According to r²SCAN with HSE06 band edges, N on O's site in Sr3P6O6N8 (space group P-3) has a transition level above valence band (+1/0) of 0.38 eV, a transition level below conduction band (+1/0) of 5.64 eV, a transition level above valence band (0/-1) of 1.39 eV and a transition level below conduction band (0/-1) of 4.62 eV.
According to DFT-r2SCAN, the point defect V_Co^0 in Ca2CoRu3B4 (space group P-4m2) (Co-rich) has a formation energy of 2.66 eV.
According to r²SCAN+U, a chemically disordered alloy of LuV0.75Mn0.25O3 (space group Pnma) has a mean nearest neighbour distances (V–O) of 2.01 Å and a mean nearest neighbour distances (Mn–O) of 2.07 Å.
According to r²SCAN with HSE06 band edges, the point defect V_O in Ba2GeO4 (space group P21/c) (site 4e at 0.15 0.18 0.14, in the growth that favours it most) (remark: further charges may be stable) has a formation energy with Fermi level at valence band top (charge +2) of -4.97 eV, a formation energy with Fermi level at valence band top (charge +1) of -2.08 eV and a formation energy with Fermi level at valence band top (charge 0) of 0.40 eV.
According to DFT-r2SCAN, the (110) surface of Ta2Ge (space group I4/mcm) (ending in 2 Ta over Ta) has a work function of 4.48 eV.
At the r²SCAN+rVV10 with HSE06 band edges level, Pb on Bi's site in Bi3B5O12 (space group Pnma) (site 4c at 0.04 0.25 0.19, in the growth that favours it most) (remark: further charges may be stable) shows a formation energy with Fermi level at valence band top (charge +1) of 1.52 eV, a formation energy with Fermi level at valence band top (charge 0) of 1.41 eV and a formation energy with Fermi level at valence band top (charge -1) of 2.31 eV.
At the DFT-HSE06 level, the point defect Al_N in 3C-AlN (remark: further charges may be stable) shows a transition level above valence band (+4/+3) of 2.19 eV, a transition level below conduction band (+4/+3) of 2.37 eV, a transition level above valence band (+3/+2) of 2.64 eV, a transition level below conduction band (+3/+2) of 1.92 eV, a transition level above valence band (+2/+1) of 3.34 eV and a transition level below conduction band (+2/+1) of 1.22 eV.
At the DFT-r2SCAN level, a (10-11)-oriented C14 Laves phase NbFe2 surface (outermost layer half a plane of Nb, subsurface Nb and Fe) shows a work function of 4.01 eV.